Computed values

Compound  System  Method  Remark  Result
surface reaction CCHCHCHC(C)CHC_ads → CCHC(C)CHCHCC_ads + H_ads on Ru(0001) with 2.0 × 10¹⁴ cm⁻² of preadsorbed CN  1.02 nm² surface supercell  rev-vdW-DF2  this method missed its lab check on clean surfaces' barriers  activation barrier from the adsorbed reactant 1.50 eV; reverse activation barrier from the separately adsorbed products 1.04 eV; energy of the transition state less that on the clean surface, both relative to the gas 0.25 eV
Pca2₁ Hf₀.₅Zr₀.₅O₂ with Ga on 9.38% and V on 9.38% of the cation sites  no applied stress, random alloy modelled by one Hf₁₃Zr₁₃Ga₃V₃O₆₄ SQS, single-domain, axis convention: 1 the longest axis, 3 parallel to P on the fluorite-referenced branch  LDA  not checked against measurements  elastic constant C44 69 GPa; elastic constant C55 48 GPa; elastic constant C66 87 GPa
amorphous InGaZnO_x (In/Ga/Zn molar ratio 1/2/1)  O atom (bonded to 2 In, 1 Ga and 1 Zn at 1.91 to 2.29 Å), sample 3, generated by quenching, no defect introduced  r2SCAN  such values missed their lab check; a learned potential made the glass  quadrupole coupling C_Q of ¹⁷O -3.96 MHz; field-gradient asymmetry η 0.67
H-transfer step from adsorbed SiH(CH₃)₂ to the Ni(111) surface, SiH(CH₃)₂* → Si(CH₃)₂* + H*  -  optB88-vdW//rev-vdW-DF2  the same calculation in rev-vdW-DF2 missed its lab check  activation barrier from the adsorbed reactant 0.02 eV
interstitial fluorine in the asymmetric Σ75 52.2° grain boundary (3 4̄ 0)/(2 1̄1 10) of body-centred cubic molybdenum  rank 67 among 129 sites, lowest MLIP energy first, solute density 0.67 nm⁻²  r2SCAN  not checked against measurements  segregation energy from its most stable site in bulk Mo (negative if bound) -1.14 eV
germanium (100) surface (2×1) whose dimers each carry one hydrogen atom and one OH group, with all the groups on the same side of the row  N atom (in C9H24HfN3; bonded to 2 C and Hf; one of 3 alike) of the adsorbed product of the step O-H* + Hf(NEtMe)4 → O-Hf(NEtMe)3* + HNEtMe, adsorbed at a surface density of 0.78 × 10¹⁴ per cm²  PBEsol ΔSCF on r²SCAN+rVV10 geometries  its lab check passed, but had no case like this; the product may have lower forms  core-level N 1s binding energy (from the vacuum level of the adsorbate-free surface, calibrated to one measured line) 402.43 eV
monoclinic ZrO₂  N replacing O (NO), charge 0, spin 1/2, on the O site with 3 Zr at a mean 2.09 Å, about C1 symmetry, nucleus: Zr with 6 O at 2.05 to 2.27 Å and 1 N at 2.12 Å, 2.12 Å from the atom with the most spin  DD-PBE0 on HSE06 geometries  this charge is never the stable one  quadrupole coupling eQVzz/h of ⁹¹Zr 25.2 MHz; net spin on the atom (in its Voronoi cell) -0.003 electrons
amorphous InGaZnO4 of low density (4.75 g/cm³)  In atom (bonded to 5 O at 2.08 to 2.44 Å), defect-free, quenched sample 5  r²SCAN with semicore states  such values missed their lab check, which had only other elements; a learned potential made the glass  quadrupole coupling C_Q of ¹¹⁵In -361 MHz
polar orthorhombic (Pca21) Hf₀.₅Zr₀.₅O₂ with Sc on 12.5% of the cation sites and compensating vacancies on 3.12% of the O sites  zero pressure, single Hf₁₄Zr₁₄Sc₄O₆₂ SQS realization, lowest switching path found with all atoms free to move independently, 32 f.u.  r²SCAN+rVV10  not checked against measurements  switching barrier 21.3 meV per formula unit
amorphous In-Ga-Zn oxide (In:Ga:Zn = 2:1:2)  Zn atom (neighbours O at 1.90, 1.90 and 1.90 Å; H at 1.82 Å; nearest metal Zn at 3.02 Å; 1.82 Å from the defect) at interstitial H (charge 0; as H on metal; nearest metals Zn at 1.7 Å, Zn at 1.8 Å, In at 2.9 Å, In at 3.3 Å and In at 3.5 Å)  LAK on r²SCAN geometries  a learned potential made the glass; the structure isn't a minimum in HSE06; this form is never the stable one in HSE06  net s spin on the atom (in its PAW sphere) -0.005 electrons; net p spin on the atom (in its PAW sphere) 0.013 electrons; net d spin on the atom (in its PAW sphere) 0.042 electrons
silicon (100) surface (2×1) whose dimers each carry one hydrogen atom and one OH group, with all the groups on the same side of the row  N atom (bonded to 2 C and Ta; N-C 1.45 Å, N-Ta 2.06 Å; one of 4 alike) of intact adsorbed Ta(NMe2)5, adsorbed at a surface density of 0.85 × 10¹⁴ per cm²  HSE06 ΔSCF on r²SCAN+rVV10 geometries  its lab check passed, but had no case like this  core-level N 1s binding energy (from the vacuum level of the adsorbate-free surface, calibrated to one measured line) 402.00 eV
silicon dangling bond back-bonded to three silicon atoms near the interface of SiO₂ with Si(001) (model #3)  0.8 Å into the Si from interface 2, total charge +1, reaction: Si-H + H in a bond of the channel → bare Si + H2  r2SCAN  one path at one site in one model; the H2 is bound to the site; the same calculation in HSE06 missed its lab check  energy of the transition state relative to the neutral dangling bond alone, H2 in the gas and a hole at the valence edge of Si 0.75 eV; energy of the final state relative to the neutral dangling bond alone, H2 in the gas and a hole at the valence edge of Si 0.43 eV